Simulation summary

orthorhombic BeC2H6 (space group Ibam) was studied in r2SCAN+D3, where its atomic volume equals 7 Å^3/atom.
Within PBEsol, hexagonal Ba1 In1 Sn4 (space group P6/mmm) is found to have an atomic volume of 29 Å^3/atom.